RPBE ΔSCF on r2SCAN+rVV10 geometries predicts that a surface Co atom (bonded to 9 Co, and to Cl of the adsorbate; level with the adsorbate-free surface's top heavy atom; one of 9 alike) beside the adsorbed product of the step MoCl3* → MoCl2* + Cl* (earlier: MoCl5 dissociates at its bond to Cl, then the fragment gives Cl to the face) on clean Co(0001) surface (coverage 1.19 per nm²) (remark: its lab check passed, but had no case like this; the product may have lower forms; about the mean of a spin-split line) has a core-level Co 2p3/2 binding-energy shift (relative to the substrate's own line) of -0.24 eV.

RPBE ΔSCF on r2SCAN+rVV10 geometries gives a surface Co atom (bonded to 7 Si, and to O and Ru of the adsorbate; 0.7 Å below the adsorbate-free surface's top heavy atom) beside reacted RuO4 (split into O3Ru (on Co and Si) and O (on Co and Si)) on bare CoSi2(111), ending in a Si-Co-Si trilayer (coverage 0.91 per nm²) (remark: its lab check passed, but had no case like this; other products may be lower) a core-level Co 2p3/2 binding-energy shift (relative to the substrate's own line) of -0.47 eV.

r2SCAN ΔSCF on r2SCAN+rVV10 geometries predicts that a Co atom (in C5H5Co; bonded to 5 C, and to 4 Mo of the surface) of the adsorbed product of the step CoCp2 → Co(C5H5)* + C5H5* on clean Mo(110) surface (coverage 0.89 per nm²) (remark: not checked against measurements; the product may have lower forms; less sure for a transition metal in a compound) has a core-level Co 2p3/2 binding-energy shift (relative to Co bonded to 7 C in gaseous CoCp(CO)2, after adding the adsorbate-free surface's work function) of -3.28 eV, an initial-state part of the Co 2p3/2 shift (relative to Co bonded to 7 C in gaseous CoCp(CO)2, after adding the adsorbate-free surface's work function) of -0.01 eV and a final-state (screening) part of the Co 2p3/2 shift (relative to Co bonded to 7 C in gaseous CoCp(CO)2, after adding the adsorbate-free surface's work function) of -3.27 eV.

PBEsol ΔSCF on r2SCAN+rVV10 geometries predicts that a Co atom (bonded to 7 C, and to Hf of the surface) of intact adsorbed CoCp(CO)2 on bare ($\bar{1}$11) surface of monoclinic HfO$_{2}$ (coverage 0.76 per nm²) (remark: not checked against measurements; less sure for a transition metal in a compound) has a core-level Co 2p3/2 binding-energy shift (relative to Co bonded to 7 C in gaseous CoCp(CO)2) of -1.19 eV.